r²SCAN+rVV10 gives C7H9N3S [P2_1/c] a closest H–N contact distance of 1.02 Å, a closest C–H contact distance of 1.08 Å, a closest C–N contact distance of 1.34 Å, a C–C nearest-neighbor distance of 1.39 Å and a closest C–S contact distance of 1.70 Å.